Formula; System; Functional; Remark; Stable charge with the Fermi level at the VBM of β-Ga2O3 [e]; Lowest-formation-energy charge state, E_F at CBM of β-Ga2O3 [e]
oxygen vacancy (V_O) in the vicinity of the β-Ga2O3(010)/amorphous SiO2 interface; site in the amorphous SiO2 film, 5.8 Å off interface 1, CN = 2 (Si); HISS; "one site in one model; shallow levels aren't counted; includes a wider rearrangement of the stack"; 2; 0.00
an O vacancy near the interface of amorphous Al2O3 on β-Ga2O3(-201); 3.4 Å into the amorphous Al2O3 from interface 1, at a site bonded to 3 Al; hybrid DFT (HSE06); "one site in one model; shallow levels aren't counted; a lower structure may be missing"; 2; 0.00